First-principles data

At the vdW-DF level, Sc<sub>3</sub>GaO<sub>6</sub> in R3, rhombohedral shows an effective mass of electrons of 1.91 m_0. According to TASK, Re<sub>2</sub>S<sub>4</sub>Cl<sub>5</sub> in P1, triclinic (remark: doubtful) has an effective mass of electrons of 4.05 m_0.